Calculated properties

CdSn5S6 (Pm) ((010) biaxial strain, ε = -1.5%) was studied in r2SCAN+rVV10, where its effective mass of electrons equals 0.43 mₑ.